Computed values

Within r2SCAN, Ti8C4N3 (C2/m) is found to have a root-mean-square Fermi speed ⟨v_F²⟩^(1/2) of 4.17 10⁵ m/s, an ω_p (E ∥ a) of 3.32 eV, an intraband plasma frequency for b-axis polarisation of 3.48 eV and an ω_p,c of 3.50 eV.

Within r2SCAN, MgAg5Al2 (I4/mmm) is found to have a magnetic moment per atom of 0.00 μ_B/atom.

Within r2SCAN+U+rVV10, Mg2VI6 (C2/m, #12) is found to have an E_form of -1.07 eV/atom.

Within r2SCAN, the (110) surface of Sr4MnAs4 (P42/nmc) is found to have a work function Φ of 3.19 eV.

Sr3As4 (Fdd2, #43) was studied in DD-RSH-CAM with spin-orbit coupling, where its theoretical E_g^dir − E_g (DD-RSH-CAM) equals 0.25 eV.

Hf2MoO6 (P-1) (temperature: 300) was studied in Boltzmann equation in the hybrid HSE06 (remark: without scattering by spins), where its average lattice thermal conductivity at 300 K from the Boltzmann transport equation (HSE06) equals 18.77 W m⁻¹ K⁻¹, its HSE06-BTE phonon thermal conductivity at 300 K, minimised over all directions equals 14.17 W m⁻¹ K⁻¹ and its ratio of κ_L along the most conductive direction to that along the least conductive at 300 K (Boltzmann transport, HSE06) equals 1.73.

Al2MoO6 (P42/mnm, #136) was studied in r2SCAN, where its magnetic moment per atom equals 0.00 μ_B/atom.

Within PBEsol, Ag2MgSiTeS3 (Cm) (temperature: 300) is found to have a κ_L along the c axis at 300 K from the phonon BTE with PBEsol of 0.56 W m⁻¹ K⁻¹.